{"compound": "monoclinic ordered MoS0.5SeTe0.5", "space_group": "C2/m", "system": "atomically thin sheet, 1 layer thick", "method": "MGGAC", "remark": "doubtful", "ionization energy [eV]": 5.35}